DFT results

TPSS gives CSi₇ (#6) a density of states within about 0.2 eV of the Fermi level of 0.059 states/eV per atom.